Simulation summary

Task: estimate the PBE+D3(BJ) result for ordered Hf0.25Zr0.75Se2 (space group P-3m1).
Answer: E_f -1.3 eV atom⁻¹

Task: estimate the PBE result for a nanosheet of HfZrSe2Te2 (space group Pm) (1L) (remark: doubtful).
Answer: vacuum work function 4.8 eV